Cd1 Li2 Si1 Te4 (space group I-4), +6.75% shear strain between [100] and [001] by PET-OMAD-S (machine-learned potential) => energy relative to the unstrained cell 6.292 meV/atom, shear stress 0.953 GPa
tetragonal potassium niobate by HSE06@PBE => theoretical band gap 3.5 eV
tungsten carbide (space group R3m) by r²SCAN => density of states within about 0.2 eV of the Fermi level 0.400 states/eV per atom, mean Fermi velocity 4.649 10⁵ m/s
Ag4 Cd2 In1 Pd1 (space group R-3m), at 6 GPa by PET-OMat-S (machine-learned potential) => volume 18 Å³ per atom
Bi3SbTe6 (space group R3m), -0.5% biaxial strain in the (0001) plane by GFN1-xTB (tight binding) => energy relative to the unstrained cell 0.278 meV/atom, mean in-plane stress, positive in tension -0.296 GPa
Be4 Cd1 S3 Se2 (space group R3m) by PET-MAD-S 1.6 (machine-learned potential) => bulk modulus 76 GPa
ZrPtS2Se2, sheet, +1.5% uniaxial strain in its plane, at right angles to a shortest lattice vector by revPBE (remark: doubtful) => ionization energy 5.3 eV
Ni1 Ru2 (space group P4/nmm), -1% biaxial strain in the (100) plane by GGA-PBEsol => density of states within about 0.2 eV of the Fermi level 1.243 states/eV per atom, energy relative to the unstrained cell 4.891 meV/atom, mean in-plane stress, positive in tension -6.057 GPa